Simulation summary

ωB97M-V//ωB97X-D3(BJ) gives the gas-phase dissociation ZrCl3(hfac)⁺ → ZrCl2(hfac) + Cl⁺ (hfac: hexafluoroacetylacetonato) (remark: not checked against measurements) an E$_{diss}$ at 0 K of 6.54 eV. ωB97M-V//ωB97X-D3(BJ) gives the gas-phase dissociation SeCl(NEt2)⁻ (in loosely held pieces) → SeCl⁻ + NEt2 (remark: not checked against measurements) an E$_{diss}$ at 0 K of 1.63 eV. ωB97M-V//ωB97X-D3(BJ) gives the gas-phase dissociation FeCpEt(CO)2⁺ → FeEt(CO)2⁺ + Cp (remark: not checked against measurements) an E$_{diss}$ at 0 K of 2.89 eV. ωB97M-V//ωB97X-D3(BJ) gives the gas-phase dissociation CrO2(NMe2)2⁻ → CrO2(NMe2)⁻ + NMe2 (remark: not checked against measurements; the double hybrid and the other functionals disagree) an E$_{diss}$ at 0 K of 2.19 eV. ωB97M-V//ωB97X-D3(BJ) predicts that the gas-phase dissociation Ti(OMe)4(OMe2)⁺ → Ti(OMe)3(OMe2)⁺ + OCH3 (remark: not checked against measurements) has an E$_{diss}$ at 0 K of 0.69 eV. ωB97M-V//ωB97X-D3(BJ) gives the gas-phase dissociation SbCl3(OMe2)⁻ (in loosely held pieces) → SbCl2(OMe2)⁻ (as loosely held pieces) + Cl (remark: not checked against measurements; a ground state's spin is unsure) an E$_{diss}$ at 0 K of 3.26 eV. ωB97M-V//ωB97X-D3(BJ) gives the gas-phase dissociation V(NtBu)Cl3⁻ → VCl3 + NtBu⁻ (remark: not checked against measurements; the double hybrid and the other functionals disagree) an E$_{diss}$ at 0 K of 6.23 eV. ωB97M-V//ωB97X-D3(BJ) gives the gas-phase dissociation Y(iPr)Cl2⁺ → YCl2⁺ + iPr (remark: not checked against measurements) an E$_{diss}$ at 0 K of 1.59 eV. ωB97M-V//ωB97X-D3(BJ) predicts that the gas-phase dissociation ScCp2Br⁺ → ScCp2 + Br⁺ (remark: not checked against measurements) has an E$_{diss}$ at 0 K of 7.89 eV. ωB97M-V//ωB97X-D3(BJ) predicts that the gas-phase dissociation Cu(nacnac)(NCMe)⁺ (rearranged) → Cu(nacnac) + MeCN⁺ (NCMe: acetonitrile, nacnac: N,N'-dimethyl-2,4-pentanediiminato) (remark: not checked against measurements) has an E$_{diss}$ at 0 K of 6.78 eV. ωB97M-V//ωB97X-D3(BJ) predicts that the gas-phase dissociation WOCl4(py)⁻ → WOCl3(py) + Cl⁻ (py: pyridine) (remark: not checked against measurements; far from the other functionals) has an E$_{diss}$ at 0 K of 2.12 eV. ωB97M-V//ωB97X-D3(BJ) predicts that the gas-phase dissociation Co(MeCp)(chd)⁺ → Co(MeCp)⁺ + chd (chd: 1,3-cyclohexadiene) (remark: not checked against measurements; the double hybrid and the other functionals disagree) has an E$_{diss}$ at 0 K of 2.74 eV. ωB97M-V//ωB97X-D3(BJ) gives the gas-phase dissociation Co(CO)2(NO)(py)⁻ (in loosely held pieces) → Co(CO)2(py) + NO⁻ (py: pyridine) (remark: not checked against measurements; spin-contaminated) an E$_{diss}$ at 0 K of 2.51 eV. ωB97M-V//ωB97X-D3(BJ) predicts that the gas-phase dissociation Pt(CO)2(NMe3)⁻ (in loosely held pieces) → Pt(CO)2⁻ + NMe3 (remark: not checked against measurements) has an E$_{diss}$ at 0 K of 0.25 eV.